Task: estimate the r²SCAN result for grain-boundary diffusion of Cl in the bcc Mo Σ13 (510)[001] symmetric tilt boundary (remark: this method missed its lab check).
Answer: energy of Cl in the substitutional position above its ground-state configuration there 0.00 eV and excess energy of interstitial or interstitialcy Cl over the most favorable Cl state there 0.23 eV

Task: estimate the r2SCAN+rVV10 result for a surface Hf atom (bonded to 6 O, and to O of the adsorbate; 1.6 Å below the adsorbate-free surface's top heavy atom) beside reacted CO2 (turned into CH2NO2 (with NH2 from the slab, on Hf)) on aminated monoclinic HfO2(001), with 3.8 bridging NH2 and 3.8 bridging OH per nm² (coverage 0.95 per nm²) (remark: the surface is metastable, as it has a lower form; other products may be lower).
Answer: min. Hf-O bond distance 2.02 Å, largest bond length d(Hf–O) 2.23 Å and Hf–O bond length to the adsorbate 2.22 Å